First-principles data

## Ti4VC4 in C2/m, spin-orbit: if heavy
linear response in r2SCAN results
λ_e-ph: 0.24

## Li2NiCuH6 in Fm-3m, spin-orbit: if heavy
linear response in r2SCAN results
λ_e-ph: 0.51

## LiMgB2 in R3m, spin-orbit: if heavy
linear response in r2SCAN results
λ_e-ph: 0.62

## Ti4P3S in P-3m1, spin-orbit: if heavy
linear response in r2SCAN results
λ_e-ph: 0.30

## Sc6As5Se in C2/m
linear response in r2SCAN results
λ_e-ph: 0.14

## V2BeSi3 in C2221, spin-orbit: if heavy
linear response in r2SCAN results
λ_e-ph: 0.33

## CaGa2Al2Ti5N10 in P3m1, spin-orbit: if heavy
linear response in r2SCAN results
λ_e-ph: 1.03

## ScZrMoTc3 in R3m, spin-orbit: if heavy
linear response in r2SCAN results
λ_e-ph: 0.89

## YTc4Si2 in Cmmm, spin-orbit: if heavy
linear response in r2SCAN results
λ_e-ph: 0.76

## Hf3Ti2TaN6 in Cm
linear response in PBEsol results
remark: relaxed again into space group C2/m
λ_e-ph: 1.11

## SrCa3Al3Si5 in Pmm2
linear response in r2SCAN results
λ_e-ph: 0.83

## LiZn2GeO4 in I-42m, spin-orbit: if heavy
linear response in r2SCAN results
λ_e-ph: 0.69

## TiV2C3 in P21/m, spin-orbit: if heavy
linear response in r2SCAN results
λ_e-ph: 0.66

## TiAl9 in Cmmm, spin-orbit: if heavy
linear response in r2SCAN results
λ_e-ph: 0.34

## ZrNbCN in P4/nmm, spin-orbit: if heavy
linear response in r2SCAN results
λ_e-ph: 1.16

## hexagonal close-packed rhenium
linear response in r2SCAN results
λ_e-ph: 0.83
lab value: electron–phonon coupling constant 0.46 (by McMillan's formula)

## Ti2Ge2N5 in P-3m1
linear response in r2SCAN results
λ_e-ph: 0.63

## Sc3GaO in Pm-3m, spin-orbit: if heavy
linear response in r2SCAN results
λ_e-ph: 0.38

## Ti2Nb3Cu2 in I4/mmm, spin-orbit: if heavy
linear response in r2SCAN results
λ_e-ph: 0.93

## Zr4N3 in P4/mmm
linear response in r2SCAN results
λ_e-ph: 1.08

## InMo2Se4 in R-3m, spin-orbit: if heavy
linear response in r2SCAN results
λ_e-ph: 0.85

## Zr5SnTe2 in I4/mcm
linear response in r2SCAN results
λ_e-ph: 1.10

## ZrNb3In2C2 in P3m1
linear response in r2SCAN results
λ_e-ph: 0.31

## CoNi4Zn2Si8 in C2/m, spin-orbit: if heavy
linear response in r2SCAN results
λ_e-ph: 0.42